Compound	Symmetry	System	Functional	Result
BaSrZrSnO6	Pmm2	superlattice with 2/2 periodicity	PBE	average distance between Sn and its 6 nearest neighbours 2.083 angstrom
ZrSnGeSiO8	Pm	superlattice with 1/1 periodicity	PBEsol	average distance between Sn and its 6 nearest neighbours 2.043 angstrom; average distance between Zr and its 6 nearest neighbours 2.064 angstrom
HfZrTiSnO8	C222	superlattice with 2/2 periodicity	PBEsol	average distance between Sn and its 6 nearest neighbours 2.066 angstrom